## CrWB2 (space group I4_1md, No. 109), (1 1 0) slab, 5.3 Å thick layer
HISS results
remark: doubtful: it includes the strain energy of another functional's geometry
surface energy: 3.09 J m-2

## Co4Mn (space group I4/m, No. 87), (1 1 0) slab, 3.9 Å thick layer
MEAM (force field) results
surface energy: 1.92 J m-2

## YGeS (space group I4/mmm), (100) surface, 3.7 Å film
PBEsol results
surface energy: 0.94 J m-2

## Ag3In2Sn2 (space group C2/m), (110) surface, 9.0 Å film
OFR2 results
remark: doubtful: it includes the strain energy of another functional's geometry
surface energy: 0.47 J m-2

## Na2KP (space group Pmmn, No. 59), (0 1 0) slab, 12.8 Å thick layer
HSE12 results
remark: doubtful: it includes the strain energy of another functional's geometry
surface energy: 0.32 J m-2

## BiNbZr2 (space group P4/mmm, No. 123), (1 1 0) slab, 7.8 Å thick layer
HSE03 results
remark: doubtful: it includes the strain energy of another functional's geometry
surface energy: 1.38 J m-2

## NpB12 (space group Fm-3m, No. 225), (0 0 1) slab, 3.7 Å thick layer
PBEsol results
surface energy: 4.03 J m-2

## AlCu8 (space group I4/mmm, No. 139), (1 1 0) slab, 10.8 Å thick layer
LDA results
remark: doubtful: it includes the strain energy of another functional's geometry
surface energy: 2.01 J m-2

## AlZn4Cu4 (space group I4/mmm, No. 139), (1 1 0) slab, 11.0 Å thick layer
r2SCAN results
surface energy: 1.43 J m-2

## Co3Ni (space group R-3m), (11-20) surface, 4.9 Å film
PBEsol results
surface energy: 2.85 J m-2

## CaSr6Ba2 (space group C2/m, No. 12), (1 0 0) slab, 12.6 Å thick layer
r2SCAN results
surface energy: 0.43 J m-2

## double perovskite TiZnLa2O6, (0 1 0) slab, 11.2 Å thick layer
r2SCAN results
surface energy: 1.15 J m-2

## BiHgAs (space group P3m1, No. 156), (11-20) slab, 10.2 Å thick layer
r2SCAN results
surface energy: 0.23 J m-2

## In4La5Sr (space group P4/mmm, No. 123), (1 1 0) slab, 11.0 Å thick layer
r2SCAN results
surface energy: 0.71 J m-2

## Zn5Cu4Ba2 (space group C2/m, No. 12), (1 0 0) slab, 10.2 Å thick layer
HSE06 results
remark: doubtful: it includes the strain energy of another functional's geometry
surface energy: 0.89 J m-2

## Pt3Mn2Ti (space group Cmmm, No. 65), (0 1 0) slab, 17.7 Å thick layer
r2SCAN results
remark: not the ground state; doubtful
surface energy: 2.03 J m-2